| Crystal | System | Theory | Remark | Result |
|---|---|---|---|---|
| one Ne atom on free-standing monolayer 1H-MoS2 with O in place of one S of the upper face | in its physisorption well on the upper side | r2SCAN+rVV10 | - | height above the sheet's mid-plane 3.93 Å; in-plane radial distance r from the defect center 0.62 angstrom; AIM atomic charge q(Ne) -0.01 e; minimum interatomic distance d$_{min}$ between guest neon and the sheet's oxygen 2.91 angstrom; minimum interatomic distance d$_{min}$ between guest neon and the sheet's sulfur 3.46 angstrom; minimum interatomic distance d$_{min}$ between guest neon and the sheet's molybdenum 4.09 angstrom |
| isolated Au atom on substrate-free 1H-MoS$_{2}$ single layer with a same-side S vacancy pair on nearest-neighbour sites of the upper face | transition-state structure for through-plane migration across the sheet | r2SCAN+rVV10 | - | height relative to the layer mid-plane (negative below) -1.48 angstrom; Bader partial charge of gold -0.11 e; μ_Au (Hirshfeld) 0.03 Bohr magnetons; total spin moment M$_{tot}$ 1 Bohr magnetons; shortest Au-S distance 2.22 angstrom; shortest Au-Mo distance 2.57 angstrom |
| one Au atom on suspended single-layer 1H-MoSe$_{2}$ with a vacancy cluster of one Mo plus three nearest-neighbour Se atoms, cut from the top face | transition-state structure for through-plane migration across the sheet | r2SCAN+rVV10 | - | height relative to the layer mid-plane (negative below) -1.40 angstrom; Bader partial charge of gold -0.23 e; μ_Au (Hirshfeld) 0.08 Bohr magnetons; total spin moment M$_{tot}$ 1 Bohr magnetons; shortest Au-Se distance 2.58 angstrom; shortest Au-Mo distance 2.71 angstrom |
| single Hf atom on freestanding monolayer 1H-WS$_{2}$ with an O_S substitutional defect in the upper face | transition-state structure for through-plane migration across the sheet | r2SCAN+rVV10 | - | height relative to the layer mid-plane (negative below) 0.69 angstrom; Bader partial charge of hafnium 1.81 e; μ_Hf (Hirshfeld) 0.00 Bohr magnetons; total spin moment M$_{tot}$ 0 Bohr magnetons; shortest Hf-O distance 1.96 angstrom; shortest Hf-S distance 2.50 angstrom |
| one He atom on free-standing monolayer h-BN with a ten-atom hole (two fused rings) whose 8 rim atoms each carry one H | TS geometry for translocation, relaxed defect not the same on both sides, one termed the upper side | r2SCAN+rVV10 | - | height above the sheet's mid-plane -0.01 Å; in-plane radial distance r from the defect center 0.28 angstrom; AIM atomic charge q(He) -0.01 e; minimum interatomic distance d$_{min}$ between guest helium and the sheet's hydrogen 2.15 angstrom; aperture expansion (mean in-plane nearest-neighbor displacement away from the guest) 0.03 angstrom; displacement of the most displaced sheet atom 0.49 angstrom |
| isolated Ni adatom on free-standing 1H-phase monolayer MoS$_{2}$ with one S vacancy in the top surface, strained biaxially by +2% (tensile) | at the site where it settles coming from above | r2SCAN+rVV10 | this method missed its lab check | height relative to the layer mid-plane (negative below) 1.62 angstrom |
| one Mg atom on free-standing monolayer 1H-WSe2 with a vacancy of one W and three of its Se neighbours (cut from the upper face) | where it lands from below | r2SCAN+rVV10 | this method missed its lab check | height relative to the layer mid-plane (negative below) -1.17 angstrom |
| isolated Ag adatom on free-standing 1H-phase monolayer MoS$_{2}$ with one S vacancy in the top surface, strained biaxially by +4% (tensile) | adatom binding site reached from the lower side | r2SCAN+rVV10 | this method missed its lab check | height relative to the layer mid-plane (negative below) -3.14 angstrom |
| one Mg atom on free-standing monolayer 1T-HfSe2 with one Se vacancy in the upper face | where it lands from below | r2SCAN+rVV10 | this method missed its lab check | height relative to the layer mid-plane (negative below) -2.57 angstrom |
| single Mo atom on defective monolayer h-BN (free-standing, single N vacancy) | at the site where it settles coming from above | r2SCAN+rVV10 | this method missed its lab check | height relative to the layer mid-plane (negative below) 1.75 angstrom |
| one Au atom on free-standing monolayer 1T-HfSe2 with one Se vacancy in the upper face | where it lands from above | r2SCAN+rVV10 | this method missed its lab check | height relative to the layer mid-plane (negative below) 1.51 angstrom |
| one V atom on a substrate-free 1H-MoS$_{2}$ single layer with an isolated S vacancy in the upper atomic plane of S | at the site where it settles coming from above | r2SCAN+rVV10 | this method missed its lab check | height relative to the layer mid-plane (negative below) 1.92 angstrom |
| one manganese atom on an unsupported 1T-phase HfS$_{2}$ monolayer with one sulfur vacancy on the upper side | at the site where it settles coming from above | r2SCAN+rVV10 | this method missed its lab check | height relative to the layer mid-plane (negative below) 2.05 angstrom |
| one W atom on free-standing monolayer 1H-WS2 with a vacancy of one W and three of its S neighbours (cut from the upper face) | at the site where it settles coming from above | r2SCAN+rVV10 | this method missed its lab check | height relative to the layer mid-plane (negative below) 0.09 angstrom |
| one Y atom on free-standing monolayer 1H-MoS2 with one S vacancy in the upper face | where it lands from below | r2SCAN+rVV10 | this method missed its lab check | height relative to the layer mid-plane (negative below) -3.00 angstrom |
| one hafnium atom on an unsupported 1T-phase PtSe$_{2}$ monolayer with one selenium vacancy on the upper side | adatom binding site reached from the lower side | r2SCAN+rVV10 | this method missed its lab check | height relative to the layer mid-plane (negative below) -2.32 angstrom |
| single Cu atom on freestanding monolayer 1H-TaS$_{2}$ with an O_S substitutional defect in the upper face | at the site where it settles coming from above | rev-vdW-DF2 | the same calculation in r2SCAN+rVV10 missed its lab check | height relative to the layer mid-plane (negative below) 2.58 angstrom |
| isolated Mo adatom on free-standing 1H-phase monolayer MoS$_{2}$ with one S vacancy in the top surface, strained biaxially by +2% (tensile) | transition-state structure for through-plane migration across the sheet | r2SCAN+rVV10 | the top is a crossing of two electronic states | height relative to the layer mid-plane (negative below) -1.93 angstrom; Bader partial charge of molybdenum 0.88 e; μ_Mo (Hirshfeld) 1.71 Bohr magnetons; total spin moment M$_{tot}$ 0 Bohr magnetons; shortest Mo-S distance 2.20 angstrom; minimum Mo-Mo distance 2.60 angstrom |
| one gallium atom on an unsupported 1T-phase SnS$_{2}$ monolayer with one sulfur vacancy on the upper side | transition-state structure for through-plane migration across the sheet | r2SCAN+rVV10 | - | height relative to the layer mid-plane (negative below) 0.75 angstrom; Bader partial charge of gallium 0.31 e; μ_Ga (Hirshfeld) 0.05 Bohr magnetons; total spin moment M$_{tot}$ 1 Bohr magnetons; shortest Ga-Sn distance 2.48 angstrom; sheet deformation energy 1.58 eV |
| one magnesium atom on an unsupported 1T-phase HfS$_{2}$ monolayer with one sulfur vacancy on the upper side | at the site where it settles coming from above | r2SCAN+rVV10 | this method missed its lab check | height relative to the layer mid-plane (negative below) 2.16 angstrom |
| one Zn atom on a substrate-free 1H-WS$_{2}$ single layer with an isolated S vacancy in the upper atomic plane of S | at the site where it settles coming from above | r2SCAN+rVV10 | this method missed its lab check | height relative to the layer mid-plane (negative below) 1.79 angstrom |
| Rh adatom on a free-standing GaSe monolayer containing a single top-layer Se vacancy | most stable binding configuration | r2SCAN+rVV10 | - | height relative to the layer mid-plane (negative below) 0.15 angstrom; Bader partial charge of rhodium -0.77 e; μ_Rh (Hirshfeld) 0.32 Bohr magnetons; total spin moment M$_{tot}$ 1 Bohr magnetons; shortest Rh-Ga distance 2.39 angstrom; shortest Rh-Se distance 2.66 angstrom |
| one Fe atom on free-standing monolayer 1H-WSe2 with a vacancy of one W and three of its Se neighbours (cut from the upper face) | at the transition state for passing through | r2SCAN+rVV10 | the top is a crossing of two electronic states | height relative to the layer mid-plane (negative below) 0.01 angstrom; Bader partial charge of iron 0.58 e; μ_Fe (Hirshfeld) 3.04 Bohr magnetons; total spin moment M$_{tot}$ 4 Bohr magnetons; shortest Fe-Se distance 2.37 angstrom; shortest Fe-W distance 2.70 angstrom |
| Mn adatom on a free-standing InSe monolayer containing a single top-layer Se vacancy | transition-state structure for through-plane migration across the sheet | r2SCAN+rVV10 | - | height relative to the layer mid-plane (negative below) -0.33 angstrom; Bader partial charge of manganese 0.49 e; μ_Mn (Hirshfeld) 3.74 Bohr magnetons; total spin moment M$_{tot}$ 3 Bohr magnetons; shortest Mn-In distance 2.61 angstrom; sheet deformation energy 1.20 eV |
| single Al atom on freestanding monolayer 1H-MoS$_{2}$ with an O_S substitutional defect in the upper face | adatom binding site reached from the lower side | r2SCAN+rVV10 | this method missed its lab check | height relative to the layer mid-plane (negative below) -3.32 angstrom |